{"formula": "Mn7C", "sg": "Cmmm, no. 65", "xc": "r2SCAN", "volume per atom [Å³/atom]": 13.4}
{"formula": "IrMnB", "sg": "P-62m, no. 189", "xc": "r2SCAN", "magnetic moment per atom [μB per atom]": 0.00}
{"formula": "CuLaBa3As4", "sg": "P21/m, no. 11", "xc": "r2SCAN", "volume per atom [Å³/atom]": 31.7}
{"formula": "MgCa2I6", "sg": "P-31m, no. 162", "xc": "r2SCAN", "magnetic moment per atom [μB per atom]": 0.00}
{"formula": "Os6NbTa", "sg": "P-6m2, no. 187", "xc": "r2SCAN", "shear modulus [GPa]": 127, "E [GPa]": 339}
{"formula": "Nb4CrMn2Be6", "sg": "R-3m", "xc": "r2SCAN", "heat of formation [eV/atom]": -0.09}
{"formula": "CrGaGeS5", "sg": "P-1, no. 2", "xc": "r2SCAN+rVV10", "theoretical density [g/cm^3]": 3.32, "formation energy ΔE_cp relative to the most competing phases [meV/atom]": 15, "cohesive energy E_c [eV/atom]": 4.01}
{"formula": "LaFeC2", "sg": "Cc", "xc": "r2SCAN", "volume per atom [Å³/atom]": 14.0}